Calculated properties

Q: What does r2SCAN give for Sn3Zn2O8 (C2/m, #12)?
A: The pressure derivative of the band gap is 32.7 meV/GPa, the calculated volume deformation potential of the band gap a_V is -4.21 eV, the calculated slope of the minimum direct gap vs. ln(V/V_0) is -4.21 eV and the bulk modulus of elasticity is 129 GPa.